Crystal  Space group  System  Theory  Remark  Result
indium zinc oxide (amorphous, 1 In per 2 Zn)  -  O atom (bonded to 2 In and 2 Zn; 3.41 Å from the defect) at an O vacancy with one H 2.4 Å away (charge -1; as H on metal; the missing O was bonded to 2 In and 2 Zn; the metals nearest to the vacant site are In at 1.8 Å, Zn at 2.2 Å, In at 2.4 Å, Zn at 2.4 Å and Zn at 3.5 Å)  HSE06 on r²SCAN geometries  such values missed their lab check; a learned potential made the glass; it may ionize in a larger cell; metals trap two of the electrons, and in HSE06 such forms are almost never as stable as charge +1  oxygen-17 quadrupolar coupling C_Q 2.56 MHz
gallium zinc oxide (amorphous, 2 Ga per 1 Zn)  -  O atom (neighbours Ga at 1.79 Å (which has 4 O), Ga at 1.82 Å (5 O); 3.53 Å from the defect) at an O vacancy with one H 3.0 Å away (charge -1; as H on metal; the missing O was bonded to 2 Ga and 2 Zn; the metals nearest to the vacant site are Ga at 1.1 Å, Ga at 1.7 Å, Zn at 2.5 Å, Ga at 3.2 Å and Zn at 3.4 Å)  HSE06 on r²SCAN geometries  such values missed their lab check; a learned potential made the glass; metals trap two of the electrons; includes a lasting rearrangement of the glass  oxygen-17 quadrupolar coupling C_Q -4.85 MHz; EFG tensor asymmetry 0.74
CH<sub>4</sub> on β-Si<sub>3</sub>N<sub>4</sub>(0001) with 6.0 Cl and 6.0 NH per nm²  -  coverage 0.67 per nm², intact  rev-vdW-DF2//r²SCAN+rVV10  not checked against measurements  E<sub>ads</sub> (negative for stable adsorption) -0.11 eV
alpha-aluminum(III) oxide  R-3c, no. 167  (C<sub>O</sub>–Zn<sub>Al</sub>) defect complex, charge 0, spin 1/2, about C1 symmetry, nucleus: Al with 5 O at 1.80 to 2.03 Å and 1 C at 2.00 Å, 2.0 Å from the atom with the most spin  HSE06  this charge is never the stable one  spin density integrated over the atom's Voronoi cell 0.026 electrons; integrated s spin density inside the atomic PAW sphere 0.002 electrons; N<sub>p</sub>↑ − N<sub>p</sub>↓ in the atom's PAW sphere 0.009 electrons; d-orbital spin population in the atom's PAW sphere 0.008 electrons
gallium mononitride  -  (Ge<sub>Ga</sub>–V<sub>N</sub>) defect complex, net spin 0 μB at charge +2 and 1 μB at charge +1, in a metastable form at charge +1  HISS  the pair isn't bound at some charges; such values missed their lab check  Franck–Condon relaxation energy in charge state +2 after a vertical transition from charge state +1 0.84 eV; Huang–Rhys S of the final charge state +2 after a vertical transition at the geometry of charge state +1 36; effective vibrational quantum ħΩ at charge +2 along the generalized coordinate Q between charge states +2 and +1 20 meV; Franck–Condon relaxation energy in charge state +1 after a vertical transition from charge state +2 0.85 eV; Huang–Rhys S of the final charge state +1 after a vertical transition at the geometry of charge state +2 35; effective vibrational quantum ħΩ at charge +1 along the generalized coordinate Q between charge states +2 and +1 21 meV
gaseous SnCl2(CO)  -  name: carbonyldichlorotin  binary-encounter-Bethe (BEB) theory on G0W0 levels//ωB97X-D3(BJ)  not checked against measurements  total cross section for ionization by electron impact at 10 eV 0.0112 Å²; total cross section for ionization by electron impact at 12 eV 0.599 Å²; total cross section for ionization by electron impact at 15 eV 2.69 Å²; total cross section for ionization by electron impact at 20 eV 6.03 Å²; total cross section for ionization by electron impact at 30 eV 10.5 Å²; total cross section for ionization by electron impact at 50 eV 13.7 Å²
monoclinic HfO<sub>2</sub>(-111), starting from the bare surface, with 2 Cl put in place of O at 3.1 per nm²  -  recoil ejection of HfCl from the surface, kick along the outward normal to the group HfCl as a whole with ligands that it shared with its neighbours, which has 4 Hf-O, 1 Hf-Cl and 1 Cl-Hf bonds to the surface and whose Hf lies 2.33 Å below the highest atom, 1.31 nm² cell at 0 K  r2SCAN  -  mean Bader charge on the bonded Cl neighbors before the kick -0.70 e; mean Bader charge on the bonded Hf neighbors before the kick 2.60 e; mean Bader charge on the bonded O neighbors before the kick -1.29 e
wurtzite AlN  P63mc  Mg on Al's site next to interstitial H, net spin 0 μB at charge 0 and 1 μB at charge -1, in a metastable form at charge -1  HSE06 + one-dimensional multiphonon theory  one charge is never the lowest (negative U); one vibration describes it poorly; from an extrapolated curve; such values missed their lab check badly, and real capture can be far faster  σ<sub>n</sub> (direct multiphonon, 300 K, q = 0) 6.6e-21 cm²; σ<sub>n</sub> (direct multiphonon, 150 K, q = 0) 4.1e-21 cm²; σ<sub>n</sub> (direct multiphonon, 450 K, q = 0) 7.1e-20 cm²; C<sub>n</sub> (300 K, direct multiphonon capture, defect charge q = 0 before capture) 1.4e-13 cm³/s; activation energy of the electron capture cross-section near 300 K, charge state 0 0.10 eV
amorphous multicomponent oxide with In, Ga and Zn cations in a mole ratio of 3:1:1  -  O atom (bonded to 4 In; 3.57 Å from the defect) at an O vacancy (charge 0; the missing O was bonded to 4 In; nearest metals In at 1.8 Å, In at 1.9 Å, In at 2.3 Å, In at 2.8 Å and Zn at 3.8 Å)  LAK on r²SCAN geometries  such values missed their lab check; a learned potential made the glass; the structure isn't a minimum in HSE06; includes a lasting rearrangement of the glass  oxygen-17 quadrupolar coupling C_Q 1.95 MHz
amorphous Ta<sub>2</sub>O<sub>5</sub> with 4.7 OH/nm²  -  reaction O-H* + O-AlMeCl* → (O)2AlCl* + CH4 (later ligand exchange; following O-H* + AlMe2Cl → O-AlMeCl* + CH4; the grafted Al is bonded to one O and two OH of the surface), 1.27 nm² cell  transition-state theory on rev-vdW-DF2//r²SCAN+rVV10  r2SCAN+rVV10 missed its lab check on barriers; one patch of a glass that a learned potential made  base-10 logarithm of the barrier-crossing rate constant in s⁻¹ at 100 °C 3.1; base-10 logarithm of the barrier-crossing rate constant in s⁻¹ at 200 °C 4.9; base-10 logarithm of the barrier-crossing rate constant in s⁻¹ at 300 °C 6.1; base-10 logarithm of the barrier-crossing rate constant in s⁻¹ at 400 °C 7.0
vacant O site near the junction of Si<sub>2</sub>N<sub>2</sub>O with the (001) surface of Si  -  1.8 Å into the amorphous Si2N2O from interface 2, at a site bonded to 2 Si  HISS  one site in one model; one charge is only metastable; the defect moves or rebonds away from this site; its rebonding leaves an atom further out short of a bond; the same calculation in HSE06 missed its lab check  thermodynamic transition level ε(+2/+1) relative to the Si valence band maximum -0.62 eV
Hf(NH<sub>2</sub>)Br<sub>2</sub>* dissociation into HfBr<sub>2</sub>* and NH<sub>2</sub>* on the Hf/N-terminated HfN(100) surface  -  -  r²SCAN+rVV10//rev-vdW-DF2  the same calculation in rev-vdW-DF2 missed its lab check  reaction barrier measured from the adsorbed reactant 1.10 eV
aqueous cleavage of the Si-H bond of SiH-H on an edge of a ten-atom cage cut from silicon and capped with H, as on a (100) face (a cluster model of silicon) by F⁻ with NH4⁺  -  3 further explicit waters, etchant at 1 mol/L, its parts already together, direct path with no adduct  r²SCAN-D4/SMD//B3LYP-D4  this method missed its lab check  G(reactant complex) − G(separated reactants) at 25 °C 28.9 kJ mol⁻¹; Gibbs energy of the activated complex minus that of the isolated reactants at 25 °C (Si–F formation and Si–H rupture with transfer of hydrogen) 86.6 kJ mol⁻¹; ΔG of the product complex vs. separated reactants (25 °C) -15.3 kJ mol⁻¹
abstraction reaction WBr5 + GeH3 → WBr4 + GeH3Br in the gas phase  -  -  r²SCAN-D4//ωB97X-D3(BJ)  the same calculation in ωB97M-V missed its lab check on transition metals' reaction enthalpies; strong spin-orbit coupling is left out  heat of reaction ΔH at 298 K -152.4 kJ mol⁻¹
C-substituted GaP (F-43m, 1.56% C occupancy on the P site, 3.9×10²⁰ cm⁻³)  -  periodic array of neutral dopants, at the undoped r2SCAN lattice, no spin-orbit coupling  r2SCAN  the same calculation in HSE06 missed its lab check  calculated bandgap shift of the undoped host with the same number of holes and a uniform compensating background 0.012 eV; optical effective mass of the undoped host with the same number of holes in a jellium background 0.441 m_e; unscreened Drude plasma frequency of the pure host with equivalent jellium-compensated hole doping 1.10 eV
4H-SiC  P63mc  Si on C's site next to interstitial N, 4H polytype, charge +1, C1 symmetry, local vibrational mode: the 3rd highest of 5, in a phonon gap  r2SCAN  its lab check passed, but had no case like this  change in harmonic wavenumber when the defect's silicon-28 atom is replaced by silicon-30 -4.8 cm⁻¹; change in harmonic vibrational frequency when carbon-13 replaces one carbon-12 atom 2.10 Å from the defect's silicon -13.6 cm⁻¹
a-As<sub>2</sub>Se<sub>3</sub>  -  one H2O molecule, at one cell's lowest site, centred 1.5 Å from the nearest atom of the undisturbed glass, closest contact H to Se 2.37 Å  rev-vdW-DF2 on r²SCAN+rVV10 geometries  not checked against measurements; a learned potential made the glass  incorporation energy E<sub>inc</sub> (free-gas reference, negative means bound) -0.54 eV
metal-ferroelectric-metal stack of (001)-oriented P4mm KNbO<sub>3</sub> and Au(001) electrodes at zero bias  -  16 cation planes thick, ending in NbO2 below and KO above, fcc Au strained to fit the film, abrupt single-domain model, polarized toward the top interface, reached by spontaneous reversal from the opposite polarity  HSE06 band edges on the r²SCAN+rVV10 line-up  this method missed its lab check; sensitive to the k-mesh; a band edge is near the Fermi level in r2SCAN+rVV10, so carriers may spill into the film  conduction-band offset from the electrode Fermi level (P away from the interface) 0.43 eV; electron Schottky barrier height with polarization pointing toward the interface 1.71 eV; depth of the valence-band maximum below the electrode Fermi level (P away from the interface) 2.49 eV; hole Schottky barrier height with polarization pointing toward the interface 1.21 eV
YAG (yttrium aluminium garnet)  Ia-3d, no. 230  Sc<sub>Y</sub> defect  r²SCAN with HSE06 band edges  -  max. stable charge state q 1 e
nickel  Fm-3m, no. 225  in tension along [211], other stresses relaxed  r2SCAN  the same calculation in PBEsol missed its lab check; in PBEsol an instability sets in before the peak  ideal tensile strength σ<sub>ideal</sub> at the first Cauchy stress maximum 27.2 GPa
gas-phase formation of BF<sub>2</sub>CH<sub>3</sub> and CH<sub>4</sub> from BF(CH<sub>3</sub>)<sub>2</sub> and HF by protonolysis  -  -  transition-state theory with Eckart tunneling on r²SCAN-D4//ωB97X-D3(BJ)  the same calculation in ωB97M-V missed its lab check on rates  log10 k<sub>HPL</sub> at 100 °C (k in cm³/molecule/s) -23.0; log10 k<sub>HPL</sub> at 200 °C (k in cm³/molecule/s) -20.9; log10 k<sub>HPL</sub> at 300 °C (k in cm³/molecule/s) -19.5; log10 k<sub>HPL</sub> at 400 °C (k in cm³/molecule/s) -18.5
gaseous SnHCl  -  name: chlorohydridotin  binary-encounter-Bethe (BEB) theory on G0W0 levels//ωB97X-D3(BJ)  not checked against measurements  total cross section for ionization by electron impact at 70 eV 8.54 Å²; total cross section for ionization by electron impact at 100 eV 7.83 Å²; total cross section for ionization by electron impact at 200 eV 5.70 Å²; total cross section for ionization by electron impact at 500 eV 3.13 Å²; total cross section for ionization by electron impact at 1000 eV 1.84 Å²
F-43m phase of InP with B-for-In substitution at 6.25% of the In positions (doping level 1.2×10²¹ cm⁻³)  -  periodic array of neutral dopants, at the undoped r2SCAN+rVV10 lattice, no spin-orbit coupling  HSE06 on r²SCAN geometries  not checked against measurements  free carriers per dopant in the host bands 0.00; calculated bandgap of the undoped material 1.389 eV; calculated energy gap between the highest occupied and lowest unoccupied bands of the doped cell on the k-point mesh 1.165 eV
Si2N2O  -  recoiling N atom, sinoite structure, axes c < b < a, bonded to 3 Si, 200-atom cell at 0 K, kicked about 3° off [-100], 76° from pointing at a bonded neighbour, on a line that passes 0.2 Å from the N atom 3.9 Å ahead, one trajectory after a recoil of 18.8 eV  r²SCAN molecular dynamics  -  final N<sub>vac</sub>(N) 1; final N<sub>vac</sub>(O) 0.00; final N<sub>vac</sub>(Si) 0.00; total number of atoms left in interstitial, off-lattice or antisite positions 3; number of atoms that replaced another atom of the same element 0.00; final distance of the primary recoil atom from its original lattice site 2.6 angstrom
Cu  Fm-3m  solute Pt on the (111) surface, unreconstructed, with the B step (close-packed, with a triangular microfacet), on the vicinal (332) surface with terraces 11.7 Å wide, one Pt per 7.6 Å of step, with Pt in place of a top-layer Cu atom in the terrace's middle  PBEsol  converged only to about 0.04 eV  WF shift vs. the pristine surface 0.09 eV
SiO<sub>2</sub>(0001) (α-quartz, 9.7 geminal silanols/nm²)  -  In atom (bonded to 3 Cl, and to O of the surface) of intact adsorbed InCl3, coverage 0.70 per nm²  HSE06 ΔSCF on r²SCAN+rVV10 geometries  its lab check passed, but had no case like this; its calibration, in a metal, may not carry over  binding energy E<sub>b</sub> of the indium 3d5/2 level with respect to the vacuum level of the surface without adsorbates (calibrated to one measured line) 451.71 eV
gaseous InHMe  -  name: hydrido(methyl)indium  binary-encounter-Bethe (BEB) theory on G0W0 levels//ωB97X-D3(BJ)  not checked against measurements  total cross section for ionization by electron impact at 50 eV 8.36 Å²; total cross section for ionization by electron impact at 70 eV 8.63 Å²; total cross section for ionization by electron impact at 100 eV 8.29 Å²; total cross section for ionization by electron impact at 200 eV 6.61 Å²; total cross section for ionization by electron impact at 500 eV 3.98 Å²; total cross section for ionization by electron impact at 1000 eV 2.46 Å²
stibnite diantimony trisulfide  Pnma, no. 62  C<sub>i</sub> defect  HSE06  a lower state may be missing; this method missed its lab check  max. stable charge state q 4 e; lowest stable defect charge state -2 e
amorphous InGaZnO<sub>4</sub> with a surface OH density of 6.9 nm⁻²  -  reaction O-H* + InCp → O-In* + CpH (first ligand exchange), 1.16 nm² cell  r²SCAN+rVV10  one patch of a glass that a learned potential made  E<sub>HOMO</sub> (slab, vs. vacuum, before reaction) -5.87 eV; vacuum-referenced LUMO level of the slab prior to the reaction -4.00 eV; change in the supercell dipole moment along the outward surface normal from the pre-reaction surface to the TS -0.10 e Å; Hirshfeld charge Q<sub>Hirsh</sub> (reacting H, TS) 0.06 e
aqueous conversion of [Ga(C4H13N3)(H2O)3]³⁺ (octahedral, singlet, ligand bound by 3 amine N) to [Ga(C4H14N3)(OH)(H2O)3]³⁺ (octahedral, singlet, ligand bound by 2 amine N, protonated at amine N)  -  balanced by liquid water; ligand, in any protonation state: diethylenetriamine  LC-ωPBE-D3(BJ)/SMD//B3LYP-D4 with no outer waters  not checked against measurements  standard free energy change ΔG° at 25 °C 6.5 kJ mol⁻¹
aqueous-phase oxidation by H<sub>2</sub>SO<sub>5</sub> of the Si-H bond in silicon modeled as a Si(SiH<sub>3</sub>)F<sub>2</sub>-H cluster  -  3 further explicit waters, etchant at 1 mol/L, its parts already together, multistep oxidation  PBE0-D3(BJ)/SMD//B3LYP-D4  this method missed its lab check  G(reactant complex) − G(separated reactants) at 25 °C 23.6 kJ mol⁻¹; relative Gibbs energy of the intermediate adduct (25 °C, separated reactants taken as zero) 56.0 kJ mol⁻¹; G<sub>rel</sub> of TS2 (H–O formation + Si–H scission + O–O scission + H transfer, 25 °C, zero at isolated reactants) 80.9 kJ mol⁻¹; ΔG of the product complex vs. separated reactants (25 °C) -442.6 kJ mol⁻¹
amorphous In-Ga-Zn oxide (In:Ga:Zn = 5:1:6)  -  Zn atom (bonded to 5 O; to 4 O without the defect; 2.68 Å from the defect) at interstitial H (charge -1; as a hydroxyl; nearest metals In at 2.7 Å, Zn at 2.7 Å, Ga at 2.8 Å, Zn at 2.8 Å and Zn at 3.3 Å)  HSE06 on r²SCAN geometries  such values missed their lab check; a learned potential made the glass; it may ionize in a larger cell; metals trap two of the electrons, and in HSE06 such forms are almost never as stable as charge +1  zinc-67 quadrupolar coupling C_Q -14.8 MHz